{"formula": "Ba₃SiO₃", "sg": "I-42m, tetragonal", "xc": "r²SCAN", "volume per atom [Å^3/atom]": 21.8}
{"formula": "LiCrF3", "sg": "Cmmm", "xc": "r²SCAN", "volume per atom [Å^3/atom]": 9.4}
{"formula": "Se₂Br", "sg": "Cm, monoclinic", "case": "species: O2", "xc": "r2SCAN+D4", "exothermicity of the O₂ uptake reaction [eV per molecule]": 2.22, "relative mass taken up as O₂ in the first step [%]": 13.5}
{"formula": "ZnCo2Mn2S5", "sg": "P3m1", "xc": "r2SCAN+rVV10", "ρ_calc [g/cm3]": 3.89, "energy relative to competing phases [meV/atom]": 30, "cohesive energy of the solid [eV per atom]": 4.20}